Simulation summary

Task: estimate the DFT-r2SCAN result for tetragonal Nb₄VSi₃ (I4/mcm, No. 140).
Answer: volume 15.4 Å³ per atom

Q: What does DFT-r2SCAN give for the (170) orthorhombic ordered MgSe₀.₈S₀.₂ surface (Cmc2₁, No. 36)?
A: The surface energy is 0.53 J/m².

Task: estimate the DFT-HSE06 result for DyNbO4 (I41/a).
Answer: density 7.19 g/cm³ and energy above competing phases -99 meV/atom

Q: What does RPBE give for the (201) monoclinic TlAs surface (C2/m, No. 12)?
A: The surface energy is 0.04 J/m².

Q: What does the study of a defect (r2SCAN, against HSE06's band edges, with one trapped carrier's self-interaction removed) give for hydrogen at an interstitial site (Hᵢ) in trigonal ZrSn₂O₆ (P-31m, No. 162)?
A: The defect's formation energy in mid-gap, under the growth that favours it is -0.17 eV.

Task: estimate the DFT-HSE06 result for In2HfO5 (Pnma).
Answer: theoretical band gap 3.12 eV

Task: estimate the a fit to the RPA's screening (on r2SCAN's bands) result for tetragonal Hf₂TiO₆ (P4₂/mnm, No. 136).
Answer: inverse range of the screening 1.43 Å⁻¹

Q: What does DFT-r2SCAN give for tetragonal Cr₂TaO₆ (P4₂/mnm, No. 136)?
A: The net magnetic moment is 0.56 μB per atom.

Task: estimate the DFT-r2SCAN result for orthorhombic K₂NaInP₂ (Ibam, No. 72).
Answer: shear modulus 16 GPa and Young's modulus 39 GPa

Q: What does DFT-r2SCAN give for a neutral vacancy on the oxygen sublattice (V_O) in rhombohedral YO (R-3m, No. 166) (O-rich)?
A: The formation energy is 6.98 eV.

Task: estimate the DFT-HSE06 result for orthorhombic KCu₂VS₄ (Ama2, No. 40).
Answer: theoretical least direct gap 2.17 eV

Task: estimate the DFT-r2SCAN result for monoclinic Zr₆Cr₇ (C2/m, No. 12).
Answer: density 6.40 g/cm³, energy above competing phases 126 meV/atom, cohesive energy 4.38 eV/atom and states at Fermi level 0.89 per eV per atom

Task: estimate the DFT-r2SCAN result for LaAuZn3 (Cmcm).
Answer: net magnetic moment 0.00 μB per atom

Task: estimate the DFT-r2SCAN result for copper at an interstitial site (Cuᵢ) in zinc-blende Ge₀.₅Si₀.₅ (remark: may include the filling of a band).
Answer: binding energy of one added Cu atom -1.92 eV

Task: estimate the DFT-r2SCAN result for FeCo8 (I4/mmm).
Answer: largest atomic moment 2.93 μB, magnetisation 2.07 T, size of the spin polarisation at Fermi level 59 % and lead of parallel spins over the best other order 175 meV per magnetic atom

Task: estimate the DFT-r2SCAN result for orthorhombic Ti₃Mo₃B₄ (Amm2, No. 38).
Answer: volume 11.3 Å³ per atom